Computed values

HSE06 on r2SCAN geometries gives an O atom (bonded to 1 In and 2 Ga; 3.19 Å from the defect) at an O vacancy holding one H (charge -1; as H on metal; the missing O was bonded to 1 Ga and 2 Zn; nearest metals Ga at 1.8 Å, Zn at 2.0 Å, Zn at 2.7 Å, Ga at 3.0 Å and Ga at 3.3 Å) in amorphous InGaZnO4 generated with a cooling rate of 3 K/ps (remark: such values missed their lab check; a learned potential made the glass; metals trap two of the electrons, and in HSE06 such forms are almost never as stable as charge +1; includes a lasting rearrangement of the glass) a quadrupole coupling C_Q of ¹⁷O of 5.92 MHz.